Calculated properties

According to HSE06 ΔSCF on r²SCAN geometries, an O atom (of a hydroxyl; neighbours Zn at 2.01 Å (which has 4 O), In at 2.24 Å (4 O); H at 0.977 Å; 0.98 Å from the defect) at interstitial H (charge -1; as a hydroxyl; nearest metals Zn at 2.5 Å, In at 2.7 Å, Zn at 2.7 Å, Zn at 2.8 Å and In at 3.1 Å) in amorphous mixed oxide of indium, gallium and zinc in the atomic proportions 2:1:3 (remark: a learned potential made the glass; metals trap two of the electrons, and in HSE06 such forms are almost never as stable as charge +1; includes a lasting rearrangement of the glass; without the cell's charged background, about 0.2 eV higher per unit of positive charge) has an O 1s chemical shift in binding energy, referenced to the average of all O sites in the defect-free film of 0.64 eV.
According to BEEF-vdW on rev-vdW-DF2 geometries, an ordered monolayer of the carboxylic acid C7H5F9O2 (R-COOH → RCOO* + ½ H2, R = 1H,1H,2H,2H-perfluorohexyl) on adsorbate-free Ir(111) surface (surface density 3.14 molecules per nm², 2 in each cell) (remark: not checked against measurements) has a work function of the bare surface of 5.72 eV.
At the LAK on r²SCAN geometries level, an In atom (bonded to 6 O; 3.60 Å from the defect) at an O vacancy holding one H (charge -1; as H on metal; the missing O was bonded to 2 In and 2 Ga; nearest metals Ga at 1.7 Å, Ga at 1.9 Å, In at 2.9 Å, In at 3.4 Å and In at 3.4 Å) in amorphous mixed oxide of indium, gallium and zinc in the atomic proportions 3:2:1 (remark: such values missed their lab check, which had only other elements; a learned potential made the glass; it may ionize in a larger cell; metals trap two of the electrons, and in HSE06 such forms are almost never as stable as charge +1; includes a lasting rearrangement of the glass) shows a C_Q(¹¹⁵In) of -348 MHz.
According to r²SCAN+rVV10, the band of the antisymmetric Mo-O stretch of O bonded to Mo and Ni (one mode per cell) at the reacting site after the step MoO2Cl2 → MoO2Cl* + Cl* on bare nickel (111) substrate (0.8 nm² surface cell) (remark: such values missed their lab check in r2SCAN+rVV10; the product may have lower forms) has a harmonic vibrational wavenumber ν̃ of 804 cm^-1.
According to PBEsol on r²SCAN geometries, manganese interstitial in amorphous InGaZnO₄ (q = +3, mean over supercells) (remark: not checked against measurements; a learned potential made the glass; a lower path may be missing) has a migration barrier over 10 Å from the lowest-energy site of 2.95 eV.
At the DFT-r2SCAN level, (100) cleavage through a layer of substitutional Te on Mo sites in cubic Mo (Im-3m, No. 229) (tellurium sheet concentration 2.52/nm², equivalent to 1 in every 4 primitive planar cells, neutral supercell, to be split at an interlayer distance of 1.58 Å, Te in the still intact crystal) (remark: r2SCAN probably overstates the clean faces' magnetism) shows a q_Bader(Te) of -0.63 e, a d_min(Te-Mo) of 2.788 angstrom and a length increase ΔL perpendicular to the sheet of 0.08 angstrom.
At the r²SCAN on HSE06 geometries level, the Be-Y pair (BeAl–YAl) in AlN (charge 0, spin 1/2, about C1 symmetry, nucleus: Al with 4 N at 1.84 to 1.94 Å, 1.94 Å from the atom with the most spin) (remark: the isotropic part lacks core polarization) shows an a_iso(²⁷Al) of -19.1 MHz and a b(²⁷Al) = (A_∥ − A_iso)/2 of 0.62 MHz.
At the DFT-r2SCAN level, layered hexagonal (held flat) AlN with Mg on 37.5% of the cation sites and Mo on 12.5% of the cation sites (stress-free, one quasi-random Al24Mg18Mo6N48 cell) (remark: not checked against measurements) shows an a lattice parameter of 3.413 angstrom and a c-axis lattice constant of 4.298 angstrom.
At the DFT-r2SCAN level, an O atom (bonded to 2 In and 1 Zn; 3.36 Å from the defect) at an O vacancy holding two H (charge 0; as two H on metals; the missing O was bonded to 1 In and 3 Zn; nearest metals Zn at 1.8 Å, In at 1.8 Å, Zn at 2.2 Å, Zn at 2.7 Å and In at 3.2 Å) in amorphous In-Zn mixed oxide with a molar In-to-Zn ratio of 1:2 (remark: not checked against measurements; a learned potential made the glass; with the core hole its sign may differ) shows an O 1s BE shift (initial state only) vs. mean O BE of the defect-free film of -1.02 eV and an O 1s binding energy shift without final-state effects, relative to the same atom in the absence of the defect of -0.32 eV.
According to HSE06 on r²SCAN geometries, an O atom (neighbours In at 2.10 Å (which has 4 O), In at 2.14 Å (6 O), In at 2.17 Å (5 O), In at 2.52 Å (6 O); 2.51 Å from the defect) at an O vacancy with one H 3.3 Å away (charge 0; as H on metal; the missing O was bonded to 3 In; the metals nearest to the vacant site are In at 1.6 Å, In at 2.1 Å, In at 2.4 Å, In at 3.1 Å and In at 3.8 Å) in amorphous In2O3 (remark: not checked against measurements; a learned potential made the glass; this form is never the stable one in HSE06) has a ¹⁷O a_iso of -67.1 MHz, a principal ¹⁷O hyperfine coupling constant of smallest magnitude of -56.1 MHz, an intermediate-magnitude principal value of the ¹⁷O hyperfine tensor of -56.1 MHz and a ¹⁷O hyperfine principal value (largest in magnitude) of -89.0 MHz.
According to DFT-PBEsol, Ruddlesden-Popper Sr4Hf3O10 ((001) film at -2% biaxial strain, space group P21/c, the ideal Ruddlesden-Popper cell's axes a ≤ b) (remark: the same calculation in r2SCAN+rVV10 missed its lab check; the Ruddlesden-Popper cell can't hold tilts that may lower it; r2SCAN+rVV10 missed a lab check of how strain shifts anatase's soft mode) has a frequency of the a-polarised soft phonon of 102 cm^-1, an ω_soft (E ∥ b) of 102 cm^-1, a soft-mode frequency ω_s in the c direction of 232 cm^-1, a fraction of the a-axis ionic permittivity due to the soft mode of 0.23, a soft-mode fraction of the ionic dielectric constant along b of 0.23 and a soft-mode share of the c-axis lattice permittivity of 0.11.
According to optB86b-vdW on r²SCAN geometries, vacancy-mediated Ni diffusion in cubic RuTi (Pm-3m, No. 221) (Ru sublattice, paired with V_Ru, rich limits at the elemental references or the onset of spontaneous vacancy formation, other compounds not considered) (remark: the same calculation in r2SCAN missed its lab check; an upper bound; diffusion in real samples may be far faster) has an E_a for diffusion, equilibrium c_v, Ru-rich of 6.44 eV and an E_a for diffusion, equilibrium c_v, Ti-rich of 4.91 eV.
According to RPBE//r²SCAN+rVV10, the reaction H2O(g) → OH* + H* (dissociative adsorption) at the two atoms of one dimer (bare Ge and bare Ge) on otherwise chlorine-covered germanium (001)-(2×1) surface (2.56 nm² supercell) (remark: r2SCAN+rVV10 missed its lab check on barriers) has an energy barrier measured from the adsorbed state of 1.29 eV, an apparent barrier referenced to separated reactants of 0.61 eV and a barrier for the reverse reaction of 1.30 eV.
According to DFT-HSE06, the La-La pair (LaHf–LaZr) in ordered Hf₀.₅Zr₀.₅O₂ (Pc, No. 7) (ordered alloy, ground-state structure in each charge state) (remark: the pair may not be bound; its two charges lie on unlike sites or axes; not checked against measurements) has a (-2/0) transition level above the valence band of 1.17 eV, a linear pressure coefficient of ε(0/-2) − E_VBM of 0 meV/GPa and a pressure coefficient of the energy separation from the (0/-2) level up to the CBM of 11 meV/GPa.
According to PBEsol on r²SCAN geometries, migration of the Ga interstitial in trigonal Ta₂N (P-31m, No. 162) (remark: not checked against measurements) has an in-plane migration barrier, (001) plane of 1.62 eV, an activation energy for migration in three dimensions of 3.09 eV, a solution energy at the highest saddle point, relative to bulk Ga of 7.07 eV, an E_int − E_min, with E_int for the true interstitial and E_min for the lowest-energy form, on a host site of 0.23 eV and an E_m for the direct interstitial mechanism, solute never residing on a host site of 1.38 eV.
According to scalar-relativistic r²SCAN, the Lu + Pb system (two neutral atoms in free space) (energetically lowest electronic state obtained) has a highest occupied molecular orbital energy at a separation of 1 Å of -4.57 eV, a highest occupied molecular orbital energy at a separation of 1.1 Å of -4.40 eV, a highest occupied molecular orbital energy at a separation of 1.2 Å of -4.23 eV, a highest occupied molecular orbital energy at a separation of 1.3 Å of -4.86 eV, a highest occupied molecular orbital energy at a separation of 1.4 Å of -4.77 eV and a highest occupied molecular orbital energy at a separation of 1.5 Å of -4.61 eV.
According to DFT-HSE06, the La-vacancy pair (LaZr–VO) in tetragonal ZrSiO₄ (I4₁/amd, No. 141) (charge -2, spin 1/2, about Cs symmetry, nucleus: O with 1 Si at 1.69 Å and 2 Zr at 2.11 to 2.32 Å, 2.32 Å from the atom with the most spin) has a local p-channel spin population (PAW-sphere projection) of -0.005 electrons.
According to ωB97X-D3(BJ), the gas-phase abstraction Ni(tmeda)Cl2 + F → Ni(CH3N(CH3)CH2CHN(CH3)CH3)Cl2 + HF (tmeda: tetramethylethylenediamine) (remark: spin-contaminated) has a Hirshfeld partial charge on the Ni atom of the first product of 0.19 e.
According to PBE0-D3(BJ)/SMD//B3LYP-D4 with no outer waters, the aqueous ligand substitution [Ge(C₆H₄O₂)(OH)₃]⁻ + C₆H₆O₂ → [Ge(C₆H₄O₂)₂(OH)(H₂O)]⁻ + H₂O (ligand, in any protonation state: catecholate) (remark: not checked against measurements, and ωB97M-V/SMD's mean absolute error on binding constants is 9.3 log units) has a log_10 K (25 °C) of 0.7.
According to RPBE on r²SCAN geometries, Pd on Hf's site at the coherent twin boundary through the cations on (111) in HfN (Fm-3m) (remark: not checked against measurements; the reference site may not be converged; a lower structure may be missing) has a segregation energy at the site closest to the fault plane (negative = bound) of 0.307 eV and a ΔE_seg (most favorable site near the fault, negative = segregation favored) of 0.217 eV.
At the ωB97M-V//r²SCAN+rVV10 level, the reaction Zr* + NH3(g) → Zr(NH3)* at a top Zr atom (originally bonded to 6 F) on amorphous form of ZrF₄ (1.39 nm² supercell) (remark: not checked against measurements; one site of one small amorphous model) shows a reaction energy for uptake of the ligand of -1.46 eV.
At the DFT-PBEsol level, tetragonal (P42/nmc) ZrO2 with Nd on 6.25% of the cation sites and compensating vacancies on 1.56% of the O sites (clamped to the polar phase's (001) plane at -2% biaxial strain, in its own lowest orientation, one quasi-random Zr30Nd2O63 cell) (remark: the same calculation in r2SCAN+rVV10 missed its lab check) shows an energy difference from the polar Pca2_1 film, E − E_film(Pca2_1) of -11.8 meV per formula unit.
According to ωB97M-V/C-PCM//B3LYP-D4, the formation of CHF₃ and Si(OH)₄ from H₂O and Si(OH)₃(CF₃) in aqueous solution (1 mol dm⁻³ in pure water, undissociated forms, no explicit solvent) (remark: checked against only a few measurements) has a change in Gibbs energy on reaction at 25 °C of -136.5 kJ/mol.
According to r²SCAN on r²SCAN+rVV10 geometries, an O atom (bonded to O and Si of the surface) of adsorbed atomic O on amorphous SiO₂ surface at a coverage of 4.1 F atoms per nm² (adsorbate coverage of 0.69 per nm²) (remark: one small patch, and a learned potential made the glass; the surface is metastable, as it has a lower form; a bond of the surface opens) has a ground-state partial charge on O from Bader analysis of -0.81 e.
At the LAK on r²SCAN geometries level, a Ga atom (neighbours O at 1.84, 1.92 and 1.93 Å; nearest metal Ga at 2.85 Å; 3.09 Å from the defect) with the most spin in its sphere at an O vacancy holding one H (charge 0; as H on metal; the missing O was bonded to 1 In and 2 Ga; nearest metals Ga at 1.8 Å, Ga at 2.3 Å, Ga at 3.1 Å, In at 3.4 Å and Ga at 3.5 Å) in amorphous mixed oxide of indium, gallium and zinc in the atomic proportions 1:2:1 (remark: a learned potential made the glass; this form is never the stable one in HSE06) shows a local s spin magnetization inside the PAW sphere of 0.206 electrons, a l = 1 projected spin population in the atom's PAW augmentation sphere of 0.128 electrons and a spin-up minus spin-down d occupation in the atom's PAW sphere of -0.001 electrons.
According to rev-vdW-DF2, a 2-atom Sb cluster on bare Si(100), with buckled dimers (p(2×2)) (lowest form found, unreacted with the surface) (remark: the same calculation in r2SCAN+rVV10 missed its lab check) has a cluster binding energy per atom with respect to atoms in vacuum (> 0 if bound) of 3.72 eV.
According to r²SCAN + transition-state theory, a-In-W-O (In:W = 14:1) containing an H_i defect (sample #6, 156 atoms) (remark: a learned potential made the glass; the activation energy is too high, to judge by measurements on In-Ga-Zn oxides) has an E_a of defect diffusion in charge state +1, 100–400 °C of 1.42 eV and a log₁₀(D₀ / cm² s⁻¹) for charge state +1, 100–400 °C of -1.9.
According to DFT-r2SCAN, an O atom (neighbours In at 2.12 Å (which has 6 O), In at 2.19 Å (5 O), In at 2.27 Å (6 O)) in amorphous In-Zn mixed oxide with a molar In-to-Zn ratio of 5:1 (undefected host, quenched structure no. 4) (remark: not checked against measurements; a learned potential made the glass) has an O 1s BE shift (initial state only) vs. mean O BE of the defect-free film of -0.65 eV.
According to PBEsol on HSE06 geometries, the Fe-Li pair (FeGa–LiGa) in GaN (charge 0, spin 5/2, about C1 symmetry, nucleus: Li with 4 N at 1.93 to 2.30 Å, part of the defect, 3.17 Å from the atom with the most spin) (remark: the ground state is unsure; may be spin-contaminated; not a gapped ground state in this method; the sign means little, as η is near 1) has a ⁷Li quadrupolar coupling constant C_Q of 0.23 MHz.
According to RPBE on rescaled PBEsol geometries, the step running along [01-1] that results from misorientation towards (111) on the (211) surface of cubic W (Im-3m, No. 229) (single-layer height, without reconstruction) (remark: not checked against measurements; not converged with the slab's thickness or the k-mesh; not resolved from the numerical error) has an inverse-square step repulsion constant A (A/w² contribution to the step energy per length at separation w) of -513 meV Å.
According to DFT-r2SCAN, an N vacancy with added H and F near the interface of Al2O3 on GaN(0001) (at a depth of 1.5 Å in GaN, measured from interface 1 between its Ga face (0001) and Al₂O₃) (remark: one site in one model; its depth differs with its charge; this method missed its lab check) has a bond length O-H (q = +3) of 0.972 angstrom, an oxygen–hydrogen harmonic stretching wavenumber, charge state +3 of 3657 cm^-1, an anharmonic O–H stretching frequency, charge state +3 of 3481 cm^-1, a harmonic O-D stretch wavenumber at charge state +3 of 2662 cm^-1 and an anharmonically corrected O-D stretch wavenumber for charge state +3 of 2568 cm^-1.
According to ωB97X-D3(BJ) (ωB97X-V for some structures), the gas-phase protolysis RuO(NH2)2F2 + NH3 → RuO(NH2)3F + HF has an activation entropy at 298 K and 1 bar relative to the separated reactants on the singlet surface of -158.2 J/(mol K) and a zero-point vibrational energy contribution to the enthalpy of activation from separated reactants along the singlet path of 2.2 kJ/mol.